DFT results

With rVV10, we obtain for a Se dopant on a S site (site 1 of 4) in titanium molybdenum tantalum sulfide (TiMo2TaS8) [No. 187] (4.17% Se doping) a density of states within about 0.4 eV of the Fermi energy of 0.335 states/eV per atom. With DFT (PBEsol), we obtain for a thin (100)-oriented layer of Ru-Ni compound Ru4Ni3 (~8 Å thick ({221} of the parent cubic lattice)) a workfunction of 4.7 eV. With DSH, we obtain for a Sn dopant on a Ge site (site 1 of 2) in ordered Ge0.375Si0.625 [No. 121] (1 in every 24 substituted) a computed widest gap in the density of states around EF of 1.059 eV and a computed occupied-unoccupied gap of 1.059 eV. Calculations on a (10-10) slab of gallium aluminum carbide (GaAl2C) [No. 194] (film thickness 5.3 Å) with HSE06 hybrid DFT yield a density of states within about 0.2 eV of the Fermi energy of 0.277 states/eV per atom. With r2SCAN meta-GGA, we obtain for Cs2SiH6 [Fm-3m] an average volume per atom of 17 A^3/atom. With PET-OMAD-S (machine-learned potential), we obtain for neutral antisite As on the Cu sublattice (4-fold site) in lanthanum copper gold arsenide (La2Cu3AuAs4) [No. 115] (40-atom supercell, elemental reference states) a formation enthalpy of 1.4 eV. Calculations on a (11-20) slab of Ag-Cu-Al compound Ag2CuAl2 [No. 160] (film thickness 4.3 Å) with r2SCAN meta-GGA (remark: doubtful) yield a density of states within about 0.2 eV of the Fermi energy of 0.477 states/eV per atom. With MACE-MPA-0 (machine-learned potential), we obtain for the Sc-Ti-Cu-Al compound ScTiCu4Al2 [No. 141] (remark: without LO-TO splitting) a highest Γ-point phonon frequency of 304 cm-1. Calculations on the Mg-Cu compound MgCu5 [No. 216] with HSE06 hybrid DFT yield a density of states within about 0.4 eV of the Fermi energy of 0.274 states/eV per atom. Calculations on Ba2TaS2Se2 [No. 139] with DFT (PBEsol) yield a density of states within about 0.2 eV of the Fermi energy of 0.473 states/eV per atom, a shear modulus (VRH average) of 32.22 GPa, a VRH-averaged elastic modulus E of 83.14 GPa, a second-order elastic constant C11 of 151.1 GPa, a second-order elastic constant C12 of 41.34 GPa and a second-order elastic constant C13 of 27.73 GPa. Calculations on a sheet of ScOBr [Pmmn] (3 layers) with r2SCAN+D3(BJ) (remark: doubtful: the cell may not be fully relaxed) yield a geometric thickness (center to center of the outermost atoms) of 23.08 angstrom and an average interlayer distance d of 8.642 angstrom. With DFT (PBEsol), we obtain for a (010) slab of cesium thallium arsenide (Cs2TlAs) [No. 38] (film thickness 5.6 Å) a specific surface energy of 0.2 J m-2. Calculations on ScFe2Pt9 [P4/mmm] with mBEEF (remark: not the ground state) yield an E_form of -0.6 eV atom⁻¹. With Hartree-Fock, we obtain for Cu substituting for Mn (next to 3 Br and 3 Cl) in Mn2Cl2BrI [Cm] (1 in 8) a computed occupied-unoccupied gap of 9.719 eV. Calculations on a (010) slab of strontium tantalum fluoride (SrTaF7) [No. 11] (film thickness 7.2 Å) with HSE06 hybrid DFT yield a CBM depth below vacuum of 2.9 eV. With HSE06 hybrid DFT, we obtain for a Cu dopant on a Pb site in lead oxide (PbO2) [No. 62] (1 in every 8 substituted) a density of states within about 0.4 eV of the Fermi energy of 0.041 states/eV per atom, a spin polarisation in the vicinity of the Fermi level of 2.07 %, a total spin moment per cell of 1 μB and a max. atomic spin moment ms of 0.515 μB. With SevenNet-l3i5 (machine-learned potential), we obtain for an In dopant on a Ca site (site 2 of 3) in strontium calcium hafnium oxide (SrCa3Hf4O12) [No. 6] (1 in every 6 substituted) an energy of substitution of 4.7 eV. Calculations on titanium vanadium oxide (TiVO4) [No. 11] with HISS yield a computed bandgap energy of 4.0 eV. Calculations on a (11-20) slab of Rh-Sn compound Rh3Sn4 [No. 166] (film thickness 10.2 Å) with DFT (PBEsol) yield a workfunction of 4.5 eV. With HSE06 hybrid DFT, we obtain for a Nb dopant on a Ta site in Ta-V-Mo compound TaVMo6 [No. 123] (1 in every 4 substituted) (remark: doubtful: it includes the strain energy of another functional's geometry) an energy of substitution of 0.1 eV. Calculations on the Hf-Mn-Ir compound Hf3Mn2Ir [No. 123] with DFT (PBEsol) yield a density of states within about 0.4 eV of the Fermi energy of 0.793 states/eV per atom, a spin polarisation in the vicinity of the Fermi level of -25.38 %, a shear modulus (VRH average) of 71.76 GPa, a VRH-averaged elastic modulus E of 191.3 GPa, a second-order elastic constant C11 of 289.3 GPa and a second-order elastic constant C12 of 145.0 GPa. With HSE06 hybrid DFT, we obtain for a (010) slab of Ni-Cu-Al compound NiCu2Al2 [No. 8] (film thickness 7.1 Å) (remark: doubtful) a density of states within about 0.2 eV of the Fermi energy of 0.240 states/eV per atom. With r2SCAN+rVV10, we obtain for a neutral As vacancy (next to 2 B and 2 Ga) in InGa4BAs6 [No. 115] (cell size N_atoms = 24) a total spin moment per cell of 0.994 μB and a max. atomic spin moment ms of 0.231 μB. With HSE06 hybrid DFT, we obtain for a Tc dopant on an Os site in OsHCl6 [No. 12] (1 in every 4 substituted) a computed occupied-unoccupied gap of 0.979 eV, a total spin moment per cell of 1 μB and a max. atomic spin moment ms of 1.802 μB.